formula & symmetry & case & functional & remark & result & experimental value \\
\hline
rhombohedral MgSn₂VO₆ & R3̄, #148 & - & r2SCAN+U & - & maximum on-site magnetic moment 1.55 μ_B; magnetisation μ0M 0.00 T; ferromagnetic stabilization energy relative to the lowest competing magnetic order -2 meV per magnetic atom & - \\
VAs & Cmcm & - & r²SCAN & - & mass density 6.39 g/cm^3; E_compound − E_competing phases -88 meV per atom; cohesive energy per atom 4.43 eV per atom; N(EF) 0.29 per eV per atom & VAs (Pnma): density 6.28 g/cm³ \\
Sr3(AsO4)2 & R-3m & - & the RPA on formation and cohesion (on r2SCAN's orbitals) & from grey As & ACFDT-RPA formation energy -2.61 eV per atom & formation enthalpy -800.7 kcal/mol (single crystal, 298 K) \\
triclinic Bi₄O₂(SO₄)S₃ & P1̄, #2 & - & r2SCAN+rVV10 & - & mass density 6.20 g/cm^3; E_compound − E_competing phases 74 meV per atom; cohesive energy per atom 3.91 eV per atom & - \\
MgPtIn & P63/mmc & - & a learned potential, on a structure that the potential relaxed and DFT didn't & - & volume after relaxation with a machine-learning interatomic potential instead of DFT 18.00 Å^3/atom; energy of formation ΔEf from a machine-learned interatomic potential at the geometry optimized with that potential rather than DFT -0.559 eV per atom; MLIP energy above competing phases (MLIP-relaxed structure, no DFT relaxation) 61 meV per atom & - \\
Be4Ga2Ge3SiN10 & P21 & - & r2SCANh & - & formation energy per atom -0.9 eV per atom & - \\
zinc-blende manganese telluride & - & type: rock salt & derived from the RPA on a second structure type (on r2SCAN's orbitals) & - & absolute RPA energy difference from the rock-salt structure 3 meV per atom & - \\
rhombohedral Li₂BiIO₆ & R3̄, #148 & - & r²SCAN & - & V/N 12 Å^3/atom & - \\
rhombohedral La₂MgSiO₆ & R3̄, #148 & - & r2SCANh & - & net magnetization 0.0 μB per atom & - \\
monoclinic Y₈MnFe₄Sc₂GaO₂₄ & Cc, #9 & - & r²SCAN & - & mass density 5.56 g/cm^3; E_compound − E_competing phases 27 meV per atom; cohesive energy per atom 6.46 eV per atom & - \\
Cr2O5 & Pmmn & - & r2SCAN+U & - & V/N 13 Å^3/atom & - \\
(101̄4)-oriented rhombohedral Nb₂V₃Ge surface & R3̄m, #166 & - & PBEsol & - & surface energy per unit area 2.7 J m⁻² & - \\
rhombohedral YCuO₃ & R3̄c, #167 & - & r2SCAN+U & - & computed E_gap 1.0 eV & - \\
MnFeO2(OH) & P21/m & - & r2SCAN+U+rVV10 & - & V/N 10 Å^3/atom & - \\
rhombohedral PbFe₄V₂O₁₂ & R3m, #160 & - & r2SCAN+U & - & V/N 13 Å^3/atom & - \\
triclinic Sn₃Si₃Bi & P1, #1 & - & r²SCAN & - & mass density 5.21 g/cm^3; E_compound − E_competing phases 65 meV per atom; cohesive energy per atom 3.66 eV per atom; N(EF) 0.06 per eV per atom & - \\
orthorhombic Y₃Fe₄Ge₂Si₄ & Cmmm, #65 & double counting: fixed, bands: r2scan, kelvin: 600 & r2SCAN+DMFT at 600 K with a fixed double counting, paramagnetic & - & computed paramagnetic-phase band gap from dynamical mean-field theory 0.0 eV; mass enhancement m*/m from DFT+DMFT 1.50; Sommerfeld coefficient γ per formula unit from DMFT 42.5 mJ/(mol K²); maximum single-axis long-lived local moment of the paramagnetic phase from DMFT 0.50 μ_B; highest DMFT-calculated instantaneous local moment along the quantization axis 1.74 μ_B & - \\
MgGa2S4 & I-4 & - & r2SCANh & - & formation energy per atom -1.1 eV per atom & - \\
monoclinic Sr₂IrSiSe₆ & P2₁, #4 & - & r²SCAN & - & computed E_gap 0.3 eV & - \\
orthorhombic Au₂AgGa & Pnma, #62 & - & r²SCAN & - & mass density 13.48 g/cm^3; E_compound − E_competing phases 60 meV per atom; cohesive energy per atom 3.23 eV per atom; N(EF) 0.28 per eV per atom & - \\
Th2TcMn3 & R-3m & - & r²SCAN & - & mass density 10.33 g/cm^3; E_compound − E_competing phases 23 meV per atom; cohesive energy per atom 4.71 eV per atom; N(EF) 0.81 per eV per atom & - \\
rhombohedral Ca₂LaAgFe₄O₁₂ & R32, #155 & - & r²SCAN & the magnetic order is undecided & maximum on-site magnetic moment 3.18 μ_B; magnetisation μ0M 0.85 T; absolute value of the spin polarization at EF 15 %; ferromagnetic stabilization energy relative to the lowest competing magnetic order 0.6 meV per magnetic atom & - \\
tetragonal SrNi₂As₂ & I4/mmm, #139 & - & the RPA on formation and cohesion (on r2SCAN's orbitals) & - & RPA cohesive energy 3.81 eV per atom & - \\
orthorhombic Ca₃RuCu₂ & Pnma, #62 & - & r²SCAN & - & V/N 24 Å^3/atom & - \\
La3Mn2N5 & Immm & - & r2SCAN with spin-orbit coupling, self-consistent & - & self-consistent r2SCAN magnetocrystalline anisotropy constant K 1.11 MJ/m³; magnetocrystalline anisotropy energy per magnetic site in r2SCAN with self-consistent spin-orbit coupling 0.508 meV & - \\
trigonal Pb₃Sn₂GeTe₆ & P3̄m1, #164 & - & HSE06 & - & B (HSE06) 44 GPa; HSE06 shear modulus G 30 GPa; E (HSE06) 74 GPa & - \\
monoclinic Sc₈Ti₁₀N₂₁ & C2/m, #12 & - & r²SCAN & - & mass density 4.40 g/cm^3; E_compound − E_competing phases 48 meV per atom; cohesive energy per atom 6.47 eV per atom; N(EF) 0.10 per eV per atom & - \\
rhombohedral RuIrO₃ & R32, #155 & - & r²SCAN & - & formation energy per atom -0.7 eV per atom & - \\
orthorhombic MnCo₂Ga₈ & Cmmm, #65 & - & r²SCAN & - & mass density 6.81 g/cm^3; E_compound − E_competing phases 38 meV per atom; cohesive energy per atom 3.37 eV per atom; N(EF) 0.34 per eV per atom & - \\
Mg5Co2Ni6Zn3 & R-3m & double counting: fixed, bands: pbesol, kelvin: 600 & PBEsol+DMFT at 600 K with a fixed double counting, paramagnetic & - & computed paramagnetic-phase band gap from dynamical mean-field theory 0.0 eV; mass enhancement m*/m from DFT+DMFT 1.33; Sommerfeld coefficient γ per formula unit from DMFT 15.5 mJ/(mol K²); maximum single-axis long-lived local moment of the paramagnetic phase from DMFT 0.13 μ_B; highest DMFT-calculated instantaneous local moment along the quantization axis 1.32 μ_B & - \\
AuF4 & Fdd2 & - & r2SCAN+rVV10 & - & formation energy per atom -1.0 eV per atom & - \\
hexagonal LaPd₆Si₃ & P6₃mc, #186 & - & r²SCAN & - & net magnetization 0.0 μB per atom & - \\